Calculated properties

formula  space group  case  functional  remark  result
HfZrO4  Pc  Y on Hf's site next to a vacancy of O, an ordered alloy, in its lowest form at each charge  DD-r2SCAN  not checked against measurements  relaxation volume (charge 0) 4.6 Å³
hydroxylated (-111) face of monoclinic-phase HfO2 with singly coordinated OH at 2.3 nm⁻² and bridging OH at 2.3 nm⁻²  -  band of the bend of OH bonded to two Hf (the 4th highest in wavenumber of 4 such; one mode per cell) at the reacting site before the step O-H* + O-MoO2Cl* → (O)2MoO2* + HCl (earlier: MoO2Cl2 binds at O-H and loses Cl as HCl), in-plane cell area of 1.3 nm²  rev-vdW-DF2  such values missed their lab check in r2SCAN+rVV10; other bonds also changed, which the equation doesn't show; less sure, as it couples to atoms that were held  harmonic wavenumber 596 cm-1
(0001) face of alpha-phase Al2O3, hydroxylated to 5.1 terminally bound and 5.1 bridge-bonded OH per nm²  -  intact adsorbed acetic acid, surface coverage 0.73 nm⁻²  r2SCAN on r2SCAN+rVV10 geometries  a bond of the surface opens  shift of the vacuum level by the adsorbate (relative to the adsorbate-free surface) -0.91 eV
Pca2₁ Hf0.75Zr0.25O2 with 6.25% Ge on the cation sites  -  unstressed, disorder represented by a single Hf23Zr7Ge2O64 quasirandom cell  HSE06 on r2SCAN+rVV10 geometries  not checked against measurements  calculated band gap (counting any defect levels) 5.61 eV
alpha-cristobalite SiO2 (101) surface carrying 4.9 × 10¹⁴ single silanols/cm²  -  band of the rock of CH3 bonded to Si (mixed with the antisymmetric Si-C stretch of CH3 bonded to Si; the 2nd highest in wavenumber of 3 such; 2 modes per cell) at the reacting site before the step O-SiMe3* + SiCl4 → O-SiCl3* + SiMe3Cl (earlier: SiMe3(NMe2) binds at O-H and loses NMe2 as HNMe2), in-plane cell area of 1.6 nm²  rev-vdW-DF2  not checked against measurements  infrared intensity (per cell, field normal to the surface) 0.3 km/mol
single oxygen vacancy flanked by 2 N that substitute for 2 O, near the interface of amorphous HfO2 on amorphous InGa3Zn2O8  -  a-InGa3Zn2O8 side of interface 1, d = 0.7 Å  r2SCAN meta-GGA  one site in one model; the glass itself may hold the carrier; involves a charge at which two N have bonded as N2 or its anion; the defect moves or rebonds away from this site; includes a wider rearrangement of the stack; the same calculation in HSE06 missed its lab check  transition level above valence band of amorphous InGa3Zn2O8 (+5/0) 1.66 eV
(OH + H)/Si(100)-(2×1) at one pair per dimer with all OH along the same edge of the row  -  reaction O-H* + AlMe2(OiPr) → O-AlMe(OiPr)* + CH4 (first ligand exchange), in-plane supercell area of 1.18 nm²  r2SCAN+rVV10  its k-points omit Γ, so the gap may be too wide  lowest unoccupied level of the slab (after the step, with any gaseous product gone, relative to vacuum) -3.08 eV
α-gallium nitride  -  (Li(Ga) + O(N)) complex, charge +1, spin 1, about C1 symmetry, nucleus: Ga with 4 N at 1.93 to 1.95 Å, 1.95 Å from the atom with the most spin, the highest in isotropic coupling's size of 3 such  DD-PBE0 on HSE06 geometries  the isotropic part lacks core polarization  isotropic ⁶⁹Ga hyperfine coupling a -53.4 MHz; axial ⁶⁹Ga hyperfine coupling b (A∥ = a + 2b) 1.61 MHz
Ta-terminated (0001) face of θ-TaN  -  ordered monolayer of the carboxylic acid C19H38O2 (R-COOH → RCOO* + ½ H2, R = octadecyl)  r2SCAN+rVV10 on rev-vdW-DF2 geometries  not checked against measurements; the uncoated surface has a lower, rebuilt form; a small difference, which magnifies errors; at one density or more, a carboxylate has bent over, and binds through its carbon too  reaction energy per added molecule (on going from 4.48 to 5.38 per nm², negative if favourable) -2.2 eV
N2O* → N2* + O* on Ir(111) precovered with 2.9 PF3/nm²  -  in-plane cell area 1.03 nm²  harmonic transition-state theory on rev-vdW-DF2  this method missed its lab check on clean surfaces' barriers  log10 of the forward rate constant in s⁻¹ (200 °C) 12.0; log10 of the forward rate constant in s⁻¹ (300 °C) 12.2; log10 of the forward rate constant in s⁻¹ (400 °C) 12.3; log10 of the backward rate constant in s⁻¹ (300 °C, per site at unit coverages) -7.0; log10 of the reaction probability per collision from the gas (300 °C, if the layer doesn't block it) 0.0
ordered Ga0.125Al0.875N  Cm, #8  B(Ga), chemically ordered alloy  DD-RSH-CAM  -  distance from the B atom to its nearest neighbour, N (charge +1) 1.53 Å; displacement of the B atom from the lattice site (charge +1) 0.51 Å
F on N's site with added H near the interface of Al2O3 on GaN(0001)  -  0.4 Å deep in GaN, interface 1, Ga-face (0001) GaN/Al2O3  r2SCAN meta-GGA  one site in one model; the same calculation in HSE06 missed its lab check  transition level above valence band of GaN (+3/+1) 1.02 eV
4H-silicon carbide  P63mc, #186  (Ga(Si) + Mg(Si)) complex, 4H polytype, charge 0, spin 3/2, on the hexagonal site of Si and the quasi-cubic site of Si, about Cs symmetry, nucleus: C with 3 Si at 1.86 Å and 1 Mg at 2.17 Å, 3.34 Å from the atom with the most spin  r2SCAN on HSE06 geometries  in a test radical the isotropic part was over 25% off the all-electron value  isotropic ¹³C hyperfine coupling a 19.8 MHz; axial ¹³C hyperfine coupling b (A∥ = a + 2b) 11.1 MHz
hydroxylated anatase TiO2(001), with 4.7 terminal OH per nm²  -  Hf atom (bonded to 4 I, and to 2 O of the surface) of intact adsorbed HfI4, coverage 0.78 per nm²  r2SCAN ΔSCF on r2SCAN+rVV10 geometries  not checked against measurements; the real surface's full reconstruction is left out; less sure for a transition metal in a compound  core-level Hf 4f7/2 binding-energy shift (relative to Hf bonded to 4 I in gaseous HfI4) -0.92 eV; initial-state part of the Hf 4f7/2 shift (relative to Hf bonded to 4 I in gaseous HfI4) 0.04 eV; final-state (screening) part of the Hf 4f7/2 shift (relative to Hf bonded to 4 I in gaseous HfI4) -0.96 eV
hafnon (hafnium silicate)  -  W(Hf)  r2SCAN meta-GGA  -  distance from the W atom to its nearest neighbour, O (charge +2) 1.98 Å; displacement of the W atom from the lattice site (charge +2) 0.01 Å; distance from the W atom to its nearest neighbour, O (charge 0) 2.05 Å; displacement of the W atom from the lattice site (charge 0) 0.18 Å; distance from the W atom to its nearest neighbour, O (charge -1) 2.11 Å; displacement of the W atom from the lattice site (charge -1) 0.32 Å
amorphous mixed oxide of indium, gallium and zinc in the atomic proportions 1:3:6  -  O atom (neighbours Zn at 1.97 Å (which has 4 O), Ga at 2.02 Å (5 O), Zn at 2.10 Å (5 O), In at 2.16 Å (6 O)), pristine structure from quench run 5, 1 eV line broadening, absolute energy scale set by the measured peak of ZnO  LAK with a full core hole on r2SCAN geometries  such values missed their lab check; a learned potential made the glass  onset of the O K-edge absorption (where the cross-section reaches 0.25 Mb) 531.64 eV; centroid of the O K-edge absorption (over 528 to 548 eV) 538.65 eV; peak energy of the O K-edge absorption (1st of 2 peaks) 534.3 eV; peak energy of the O K-edge absorption (2nd of 2 peaks) 538.9 eV
F-43m SiGe containing 3.7×10²⁰ cm⁻³ of Pb_Ge defects (1.56% of Ge sites)  -  ordered alloy, periodic array of neutral dopants, at the undoped r2SCAN lattice, no spin-orbit coupling  r2SCAN meta-GGA  not checked against measurements  band velocity relative to the undoped band's (corrected for the array's band folding, conduction band, at the level that one electron per dopant would reach) 1; spectral weight kept by the unfolded band (conduction band, at the level that one electron per dopant would reach) 98 %; share of the band on Pb (conduction band, at the level that one electron per dopant would reach) 1.1 %; share of the band on the replaced atom before doping (conduction band, at the level that one electron per dopant would reach) 0.8 %
amorphous InGaZnO4 with 6.9 OH/nm²  -  reaction O-H* + O-SiMe2(NMe2)* → (O)2SiMe2* + HNMe2 (later ligand exchange; following O-H* + SiMe2(NMe2)2 → O-SiMe2(NMe2)* + HNMe2; the grafted Si is bonded to one O of the surface), A = 1.16 nm² per surface cell  HSE06-D3(BJ)//r2SCAN+rVV10  r2SCAN+rVV10 missed its lab check on barriers; a higher saddle may lie on the way; may be largely strain; one patch of a glass that a learned potential made; other bonds change too; the path ends above the lowest product, and the step's own rise may be far lower; the saddle covers only part of the step  overall barrier (largest rise from any state to a later one, desorption included) 1.25 eV
amorphous Al2O3 layer between (001)-oriented TiN electrodes  -  O atom (bonded to 3 Al at 1.77 to 1.88 Å; 2.4 Å from the defect's centre; 3.7 Å into the amorphous Al2O3 from the electrode's outer plane) at an O vacancy (2.2 Å into the amorphous Al2O3 from the electrode's outer plane) in a stack  r2SCAN meta-GGA  one small model of the interface; the stack has a lower, rebuilt form  Bader charge of O (ground state) -1.77 e; gain of electrons on the atom with a core hole (in the bands within about 1 eV of the Fermi level) 0.00
Si–Ge bond oxidation in Si(OH)3-GeH3 (SiGe cluster model) by aqueous H2SO5  -  3 extra waters included explicitly, relative to the preassociated etchant at 1 M, multistep oxidation path  PBE0-D3(BJ)/SMD//B3LYP-D4  this method missed its lab check  Gibbs energy of the reactant complex relative to the separated reactants (25 °C) 9.6 kJ/mol; Gibbs energy of the first transition state relative to the separated reactants (Si-O forms and 2 H transfers, 25 °C) 62.7 kJ/mol; Gibbs energy of the intermediate relative to the separated reactants (adduct, 25 °C) 53.9 kJ/mol; Gibbs energy of the second transition state relative to the separated reactants (Ge-O forms, Si-Ge breaks, O-O breaks and 2 H transfers, 25 °C) 69.2 kJ/mol; Gibbs energy of the product complex relative to the separated reactants (25 °C) -458.9 kJ/mol
reaction Rh(CH2CHCH2)(CO)2* + O* → Rh(CH2CHCH)(CO)2* + OH* on Rh(111) precovered with 7.9 O per nm²  -  in-plane cell area 1.01 nm²  optB88-vdW//rev-vdW-DF2  the same calculation in rev-vdW-DF2 missed its lab check on clean surfaces' barriers; the layer rearranges into a higher form than its reference, and a lower one may exist; the search may have missed a lower arrangement of the layer  activation barrier from the separately adsorbed reactants 1.67 eV; energy of the transition state less that on the clean surface, both relative to the gas 2.41 eV
amorphous mixed oxide of indium, gallium and zinc in the atomic proportions 1:2:1  -  O atom (of a hydroxyl; neighbours Ga at 1.95 Å (which has 5 O), Zn at 1.97 Å (4 O); H at 0.990 Å; 0.99 Å from the defect) at interstitial H (charge +1; as a hydroxyl; nearest metals Zn at 2.2 Å, Zn at 2.6 Å, Ga at 2.7 Å, Ga at 2.8 Å and In at 2.9 Å), 1 eV broadening, energies calibrated against the measured ZnO peak  r2SCAN with a full core hole  such values missed their lab check; a learned potential made the glass  onset of the O K-edge absorption (where the cross-section reaches 0.25 Mb) 533.82 eV; centroid of the O K-edge absorption (over 528 to 548 eV) 539.68 eV; peak energy of the O K-edge absorption (1st of 2 peaks) 536.4 eV; peak energy of the O K-edge absorption (2nd of 2 peaks) 539.7 eV
silicon carbodiimide nitride (Si2CN4)  Aea2, #41  Cd(Si), μ_Cd = -0.08 eV and μ_Si = -2.98 eV, referenced to the elements  r2SCAN with HSE06 band edges  the host itself is unstable; the chemical potentials are unsure; not converged with the cell's size; an unsure finite-size correction; not checked against measurements  formation energy with Fermi level at valence band top (charge -4) 18.16 eV
bare bixbyite In2O3(111)  -  surface In atom (bonded to 5 O, and to Cl of the adsorbate; 0.8 Å below the adsorbate-free surface's top heavy atom) beside reacted HfCl4 (split into Cl3Hf (on In and O) and Cl (on In)), coverage 0.56 per nm²  PBEsol ΔSCF on r2SCAN+rVV10 geometries  its lab check passed, but had no case like this; its calibration, in a metal, may not carry over; other products may be lower  core-level In 3d5/2 binding energy (from the vacuum level of the adsorbate-free surface, calibrated to one measured line) 449.25 eV
ScF3(100) (6-fold coordinated site)  -  reaction Sc* + 3 F* + 3 SiBr4(g) → Sc vacancy + ScBr3(g) + 3 SiFBr3(g) at a top Sc atom (originally bonded to 6 F), surface area of 1.62 nm² per cell  RPBE//r2SCAN+rVV10  r2SCAN+rVV10 missed its lab check on which materials etch; includes a rearrangement of the surface; the vacancy's form may be peculiar to r2SCAN+rVV10  overall reaction energy per atom removed 3.27 eV
amorphous SiO2 containing one OH for every six silicon atoms (simulated as Si36O75H6)  -  reaction Si-OH + H2S → Si-SH + H2O of one molecule with one Si-OH bond, one site selected for low TS energy, d(Si–O) = 1.61 Å, ∠Si–O–H = 119°, attacked Si with 4 O neighbors, leaving O with 1 H and 1 Si  r2SCAN+rVV10  the glass is a bond-switching model; the highest of 2 saddles  zero-point correction to the transition-state energy (relative to the free gas and the empty glass) 0.03 eV
wurtzite aluminum nitride  -  (Y(Al) + N(i)) complex, charge +2, spin 1/2, about C1 symmetry, nucleus: N with 1 N at 1.19 Å, 1 Al at 1.88 Å and 1 Y at 2.35 Å, part of the defect and with the most spin  HSE06 hybrid DFT  -  isotropic ¹⁴N hyperfine coupling a 16.4 MHz; axial ¹⁴N hyperfine coupling b (A∥ = a + 2b) 30.2 MHz; quadrupole coupling eQVzz/h of ¹⁴N 4.76 MHz; field-gradient asymmetry η 0.05; net spin on the atom (in its Voronoi cell) 0.530 electrons; net s spin on the atom (in its PAW sphere) 0.012 electrons
gas-phase insertion pathway from Ti(CH3)Cl3 + SiCl2 to Ti(SiCl2CH3)Cl3  -  -  ωB97M-V//ωB97X-D3(BJ)  this method missed its lab check on activation energies  activation enthalpy at 298 K (from separated reactants, singlet path) 2.7 kJ/mol
gas-phase ion-pair formation e⁻ + MgCp(OSiMe3) → MgCp⁺ + OSiMe3⁻ + e⁻  -  -  ωB97M-V//ωB97X-D3(BJ)  not checked against measurements  thermochemical threshold energy at 0 K 8.60 eV
baddeleyite (zirconia)  -  (Sr(Zr) + Ta(Zr)) complex, charge 0, spin 1/2, about C1 symmetry, nucleus: Sr with 7 O at 2.33 to 2.47 Å, part of the defect, 2.38 Å from the atom with the most spin  r2SCAN on HSE06 geometries  this charge is never the stable one  net spin on the atom (in its Voronoi cell) 0.017 electrons
breaking of the Si-N bond by H2F3⁻(aq) in SiN_x modeled as the cluster Si(NH2)F2-NHSiH3  -  1 M etchant, 3 more waters treated explicitly, associative channel  ωB97M-V/SMD//B3LYP-D4  this method missed its lab check  electronic energy of the third intermediate relative to the separated reactants (adduct) -122.4 kJ/mol; electronic energy of the fourth transition state relative to the separated reactants (3 H transfers) -83.5 kJ/mol; electronic energy of the fourth intermediate relative to the separated reactants (adduct) -168.9 kJ/mol; electronic energy of the fifth transition state relative to the separated reactants (Si-N breaks) -130.6 kJ/mol; electronic energy of the product complex relative to the separated reactants -199.9 kJ/mol
[Co(C2O4)(OH)(H2O)3] dissolved in water  -  octahedral, singlet, ligand bound by 2 carboxyl O; ligand, in any protonation state: oxalate  ωB97M-V/SMD//B3LYP-D4 with no outer waters  -  intrinsic atomic orbital charge on Co 1.46 e; intrinsic atomic orbital charge on the oxalate ligand -1.39 e; mean intrinsic atomic orbital charge per water ligand 0.17 e; intrinsic atomic orbital charge on the hydroxide ligand -0.56 e; intrinsic atomic orbital charge on the most positive H 0.445 e